## cubic Cd2 Ge1 [Fm-3m]
GGA-PBEsol results
compression modulus: 57 GPa

## face-centered cubic potassium
r²SCAN+D4 results
compression modulus: 4 GPa
experimental value: K (bcc, Im-3m): bulk modulus 3.2 GPa (298 K)

## trigonal Hf1 Mo1 N2 [P-3m1], P-3m1 order with 8% unlike pairs
PET-OMat-S (machine-learned potential) results
compression modulus: 273 GPa

## Al3As2Sb [Imm2]
PET-OMAD-S (machine-learned potential) results
compression modulus: 61 GPa

## TaPd5 [F-43m]
MACE-MPA-0 (machine-learned potential) results
compression modulus: 193 GPa

## L12 PdNi3
GGA-PBEsol results
compression modulus: 216 GPa

## trigonal Al2 Ga3 In1 N6 [P3m1]
PET-OMAD-S (machine-learned potential) results
compression modulus: 173 GPa

## dhcp Pd [P63/mmc], started as P63/mmc
GGA-PBE results
compression modulus: 168 GPa
experimental value: Pd (fcc, Fm-3m): bulk modulus 193 GPa (298 K, from elastic constants)